CoPdRh2O6 (space group Cmmm) by r2SCAN+U → interband ε2 (0.5 eV) 25, interband ε2 (0.75 eV) 16, interband ε2 (1 eV) 7.2, interband ε2 (1.25 eV) 4.8, interband ε2 (1.5 eV) 3.1, interband ε2 (2 eV) 2.7
La2GeBi (space group Cmcm) by r2SCAN+rVV10 → interband ε2 (0.5 eV) 20, interband ε2 (0.75 eV) 18, interband ε2 (1 eV) 16, interband ε2 (1.25 eV) 11, interband ε2 (1.5 eV) 12, interband ε2 (2 eV) 14
Er2Ti3Si4 (space group P41212) by DFT-r2SCAN → interband ε2 (3 eV) 13, interband ε2 (5 eV) 11
Ta5W4Au (space group P4/mmm) by DFT-r2SCAN → interband ε2 (0.5 eV) 85, interband ε2 (0.75 eV) 61, interband ε2 (1 eV) 48, interband ε2 (1.25 eV) 44, interband ε2 (1.5 eV) 26, interband ε2 (2 eV) 22